Simulation summary

When LuSc2N3 in Immm is calculated with PBE, the lattice constant a is 3.254 angstrom, the cell parameter along the b axis is 4.614 angstrom, the c-axis length is 9.766 angstrom, the ρ_calc is 6.950 g/cc, the mean distance to the closest neighbouring atom is 2.273 angstrom and the distance from nitrogen to the closest atom in its first coordination shell is 2.256 angstrom. When InGa4AsSb4 in R3m (+2% biaxial strain in the (0001) plane) is calculated with PBEsol, the lattice constant a is 4.406 angstrom, the c-axis length is 52.49 angstrom, the ρ_calc is 5.396 g/cc, the mean distance to the closest neighbouring atom is 2.643 angstrom, the distance from arsenic to the closest atom in its first coordination shell is 2.626 angstrom and the distance from arsenic to the furthest atom in its first coordination sphere is 2.635 angstrom. When Zr4MoC5 (zirconium molybdenum carbide) in #166 (+1.6% [0001] uniaxial strain) is calculated with r²SCAN, the lattice constant a is 3.266 angstrom, the c-axis length is 40.77 angstrom, the ρ_calc is 6.888 g/cc, the mean distance to the closest neighbouring atom is 2.310 angstrom, the distance from molybdenum to the closest atom in its first coordination shell is 2.244 angstrom and the distance from molybdenum to the furthest atom in its first coordination sphere is 2.244 angstrom. We ran PBEsol on TaVSe5 (tantalum vanadium selenide) in #107 (at 4 GPa) and found that its lattice constant a is 6.601 angstrom, its c-axis length is 10.52 angstrom, its ρ_calc is 4.540 g/cc, its mean distance to the closest neighbouring atom is 2.278 angstrom, its distance from tantalum to the closest atom in its first coordination shell is 2.305 angstrom and its distance from tantalum to the furthest atom in its first coordination sphere is 2.417 angstrom. When Sn4Si4C5Ge3 in #156 is calculated with rev-vdW-DF2, the lattice constant a is 3.447 angstrom, the c-axis length is 26.91 angstrom, the ρ_calc is 5.189 g/cc, the mean distance to the closest neighbouring atom is 2.104 angstrom, the distance from germanium to the closest atom in its first coordination shell is 2.279 angstrom and the distance from germanium to the furthest atom in its first coordination sphere is 2.743 angstrom. When ScInGaN3 (scandium indium gallium nitride) in #156 is calculated with PBEsol, the lattice constant a is 3.167 angstrom, the c-axis length is 7.641 angstrom, the ρ_calc is 6.791 g/cc, the mean distance to the closest neighbouring atom is 2.206 angstrom, the distance from indium to the closest atom in its first coordination shell is 2.289 angstrom and the distance from indium to the furthest atom in its first coordination sphere is 2.309 angstrom. We ran PBE+D3(BJ) on ordered Sb2S1.5Te1.5 in #12 (+2.4% [001] uniaxial strain) and found that its lattice constant a is 19.92 angstrom, its cell parameter along the b axis is 4.054 angstrom, its c-axis length is 7.071 angstrom, its ρ_calc is 5.633 g/cc, its mean distance to the closest neighbouring atom is 2.780 angstrom and its distance from sulfur to the closest atom in its first coordination shell is 2.617 angstrom. We ran rev-vdW-DF2 on Hf2VSe6 (hafnium vanadium selenide) in #164 (remark: doubtful) and found that its lattice constant a is 3.617 angstrom, its c-axis length is 18.26 angstrom, its ρ_calc is 7.077 g/cc and its mean distance to the closest neighbouring atom is 2.617 angstrom. We ran PBE+U on Fe6PtO8 (iron platinum oxide) in #12 and found that its lattice constant a is 11.15 angstrom, its cell parameter along the b axis is 6.439 angstrom, its c-axis length is 7.168 angstrom and its lattice angle β of the conventional cell is 121.4 °. We ran PBEsol on YSc3Ni4Sb4 in P-43m (at 12 GPa) and found that its lattice constant a is 5.919 angstrom, its ρ_calc is 7.573 g/cc, its mean distance to the closest neighbouring atom is 2.548 angstrom and its mean distance d_avg of the 4 nearest atoms from the Sc site is 2.548 angstrom. When MgFe2O4 (magnesium iron oxide) in #141 is calculated with PBEsol, the lattice constant a is 5.908 angstrom, the c-axis length is 8.593 angstrom, the ρ_calc is 4.429 g/cc, the mean distance to the closest neighbouring atom is 1.990 angstrom, the distance from oxygen to the closest atom in its first coordination shell is 1.984 angstrom and the distance from oxygen to the furthest atom in its first coordination sphere is 2.055 angstrom. Experimentally, MgFe2O4 (spinel, Fd-3m) has a density of 4.52 g/cm³ (given as specific gravity). When tetragonal perovskite SrHfO3 ((001) in-plane biaxial strain of -2.25%) is calculated with PBEsol, the lattice constant a is 5.586 angstrom, the c-axis length is 8.369 angstrom, the ρ_calc is 7.990 g/cc, the mean distance to the closest neighbouring atom is 2.153 angstrom, the distance from strontium to the closest atom in its first coordination shell is 2.551 angstrom and the distance from strontium to the furthest atom in its first coordination sphere is 2.793 angstrom. Experiment gives unstrained SrHfO3 (perovskite) a density of 7.74 g/cm³ (from unit-cell volume).